Calculated properties

Ni2YP2 in I4/mmm
functional: r²SCAN
ρ(300 K) for 8 nm × 8 nm wire from r2SCAN: 26.3 uOhm cm